RaGeF6 [R-3] | r²SCAN shifted to the HSE06 gap | long-wavelength index of refraction 1.50 | high-frequency relative permittivity 2.25 | optical constant n at 589 nm 1.51 | birefringence in the long-wavelength limit 0.016 | Δn at 589 nm 0.016 | Abbe coefficient 110
potassium promethium terbium telluride (K3PmTb2Te6) [C2/m, No. 12] | r²SCAN+rVV10 shifted to the HSE06 gap | long-wavelength index of refraction 2.50 | high-frequency relative permittivity 6.27 | optical constant n at 589 nm 2.82 | birefringence in the long-wavelength limit 0.180 | Δn at 589 nm 0.330 | direct absorption onset at α = 1 μm⁻¹ 2.79 eV
La(SH)3 [P63/m, No. 176] | r²SCAN shifted to the HSE06 gap | long-wavelength index of refraction 2.11 | high-frequency relative permittivity 4.43 | optical constant n at 589 nm 2.18 | birefringence in the long-wavelength limit 0.018 | Δn at 589 nm 0.027 | Abbe coefficient 20
thallium scandium chromium sulfide (Tl3Sc2CrS6) [C2/m, No. 12] | r²SCAN shifted to the HSE06 gap | long-wavelength index of refraction 2.94 | high-frequency relative permittivity 8.65 | optical constant n at 589 nm 3.45 | birefringence in the long-wavelength limit 0.105 | Δn at 589 nm 0.173 | direct absorption onset at α = 1 μm⁻¹ 1.91 eV
CsMg4SbAs2 [P4/mmm, No. 123] | r²SCAN+rVV10 shifted to the HSE06 gap | long-wavelength index of refraction 2.73 | high-frequency relative permittivity 7.43 | optical constant n at 589 nm 3.05 | birefringence in the long-wavelength limit 0.001 | Δn at 589 nm 0.043 | direct absorption onset at α = 1 μm⁻¹ 1.72 eV
silver oxide (Ag2O) [Ibam, No. 72] | r²SCAN shifted to the HSE06 gap | long-wavelength index of refraction 2.75 | high-frequency relative permittivity 7.58 | optical constant n at 589 nm 3.07 | birefringence in the long-wavelength limit 0.139 | Δn at 589 nm 0.557 | direct absorption onset at α = 1 μm⁻¹ 1.41 eV [measured: Ag2O (Pn-3m): refractive index = 2.7]
cesium cerium protactinium selenide (Cs2Ce2PaSe6) [C2/m, No. 12] | r²SCAN+rVV10 shifted to the HSE06 gap | long-wavelength index of refraction 2.15 | high-frequency relative permittivity 4.64 | optical constant n at 589 nm 2.35 | birefringence in the long-wavelength limit 0.152 | Δn at 589 nm 0.312 | direct absorption onset at α = 1 μm⁻¹ 2.15 eV
potassium niobium selenide (K3NbSe4) [Pnma, No. 62] | r²SCAN+rVV10 shifted to the HSE06 gap | long-wavelength index of refraction 2.22 | high-frequency relative permittivity 4.93 | optical constant n at 589 nm 2.43 | birefringence in the long-wavelength limit 0.046 | Δn at 589 nm 0.071 | direct absorption onset at α = 1 μm⁻¹ 2.89 eV